First-principles data

compound	space group	case	theory	result
CdBH₅	C2/c	-1.5% biaxial strain in (001), no Poisson relaxation	GGA-PBEsol	calculated Eg^dir 2.247 eV
V5Ta	P-62m	-	r²SCAN	calculated Eg 0.0 eV
Ga₂B₅N₆P	R3m	under biaxial strain of -1% in the (0001) plane	GGA-PBEsol	volume per atom 8 Å³/atom
GeBi₂S₂Te₂	Pmm2	under 2 GPa	optB88-vdW	volume per atom 30 Å³/atom